DFT results

With r²SCAN+rVV10, we obtain for Y4PtTe3 [Cmmm] (remark: doubtful: it includes the strain energy of another functional's geometry) an energy of formation of -1.53 eV per atom.
With DFT (LDA), we obtain for Co2AlSi2 [P-3m1] a bulk modulus of 201 GPa.
With PET-MAD-S 1.6 (machine-learned potential), we obtain for orthorhombic Mg2Sn3Se2Te3 [Immm] (ε_biax = +1.5% in the (001) plane) an energy relative to the unstrained cell of 3.284 meV/atom and a mean in-plane stress, positive in tension of 1.229 GPa.
Calculations on Mn2Co4SiGe [P4/mmm] (+2% biaxial strain in the (001) plane) with WC yield a density of states within about 0.2 eV of the Fermi level of 0.322 states/eV per atom, a spin polarisation near the Fermi level of 98.60 % and a largest spin moment on one atom of 3.001 μB.
Calculations on trigonal Gd2CN2O2 [P-3m1] (ε_biax = +0.75% in the (0001) plane) with DFT-PBEsol (remark: doubtful) yield a mean electron mass of 6.89 electron masses.
Calculations on trigonal Sn2AuCo [P-3m1] with DFT-PBEsol yield a density of states within about 0.2 eV of the Fermi level of 0.554 states/eV per atom and a mean Fermi velocity of 6.311 10⁵ m/s.
With DFT-r2SCAN, we obtain for rhombohedral La2MgSiS6 [R-3] an elastic Debye temperature of 263.1 K.
In the lab, unstrained NiTlF3 (6H, P63/mmc) shows a saturation moment per atom of 0.084 μB (77 K). Calculations on cubic perovskite NiTlF3 [Pm-3m] (ε_biax = +1% in the (110) plane) with DFT-PBEsol yield a net moment of 0.00 μB per atom.